{"formula": "Al1 Ru1 Ti6", "sg": "C2/m, #12", "xc": "r²SCAN", "first-neighbor distance r(Ti–Ru) [angstrom]": 2.50, "first-neighbor distance r(Ru–Al) [angstrom]": 2.77}
{"formula": "Ca1 Ir1 O6 Y2", "sg": "P2₁/c, #14", "xc": "HSE", "computed smallest direct band-gap energy Eg,dir [eV]": 1.69}
{"formula": "Cr1 I8 Mg3", "sg": "C2/m, #12", "xc": "r²SCAN+U+rVV10", "formation enthalpy [eV atom⁻¹]": -1.05}
{"formula": "Cd1 Cl1 O4 Tc1", "sg": "C2/m, #12", "xc": "r²SCAN", "n-type DOS effective mass [m0]": 6.2, "conduction band effective density of states Nc at 300 K [cm⁻³]": 3.9e+20, "splitting between the lowest and second-lowest conduction bands [eV]": 0.10, "hole effective mass mh* [m0]": 6.5, "hole density-of-states effective mass [m0]": 7.3, "effective density of states in the valence band at 300 K [cm⁻³]": 5e+20}
{"formula": "F17 La5 Sr1", "sg": "Cm, #8", "xc": "HSE", "computed Eg [eV]": 8.88}
{"formula": "Fe1 Ga3 Hf3", "sg": "C2/m, #12", "xc": "r²SCAN", "first-neighbor distance r(Fe–Ga) [angstrom]": 2.37, "closest Ga–Ga contact distance [angstrom]": 2.47, "first-neighbor distance r(Hf–Ga) [angstrom]": 2.74}
{"formula": "Au1 Sc3", "sg": "Immm, #71", "xc": "r²SCAN", "R at λ = 450 nm [%]": 44, "R at λ = 550 nm [%]": 51, "R at λ = 633 nm [%]": 51, "R at λ = 650 nm [%]": 52}
{"formula": "In7 Pd3", "sg": "Im-3m, #229", "xc": "r²SCAN", "bulk modulus [GPa]": 86}